Simulation summary

According to vdW-DF3-opt1, CuPSe2Tl2 [No. 119] has a volume of 26.2 Å^3/atom.
At the HSE06 level, KLiO4Se [No. 216] shows a calculated density of 2.407 g/cm^3, an avg. NN distance r_NN of 1.909 Å, a lattice parameter a of 8.049 Å and a mean distance between the potassium site and the 16 closest atoms of 3.390 Å.